| Compound | Symmetry | System | Functional | Remark | Relaxed W_sep (1×1 cell, total for the two surfaces) [J/m2] | Unrelaxed work of separation (both surfaces combined) [J/m2] | σ_max of the rigid traction–separation curve (estimated at the r²SCAN peak position) [GPa] |
|---|---|---|---|---|---|---|---|
| RhAl | Pm-3m | mode I cleavage on (111), cleaved between atomic layers 0.86 Å apart, one surface Al-terminated and the other Rh-terminated | RPBE on rescaled r²SCAN geometries | not checked against measurements | 4.04 | 4.34 | 25.6 |